Calculated properties

At the r2SCAN level, CaAg4Ga2 (P42/mnm) shows a Bader volume averaged over Ca sites of 14.9 Å^3, a Bader volume averaged over Ag sites of 20.7 Å^3 and a Bader volume averaged over Ga sites of 18.9 Å^3.
At the r2SCAN level, BiAlO3 (Pnma) shows a Bader volume averaged over Bi sites of 15.6 Å^3, a Bader volume averaged over Al sites of 3.2 Å^3 and a Bader volume averaged over O sites of 11.8 Å^3.
According to r2SCAN, Hf3Mn2Co (Pmmm) has a Bader volume averaged over Hf sites of 14.8 Å^3, a Bader volume averaged over Mn sites of 17.4 Å^3 and a Bader volume averaged over Co sites of 17.9 Å^3.
At the r2SCAN level, BaMg9Pt2 (I41/amd) shows a Bader volume averaged over Ba sites of 31.0 Å^3, a Bader volume averaged over Mg sites of 13.0 Å^3 and a Bader volume averaged over Pt sites of 60.2 Å^3.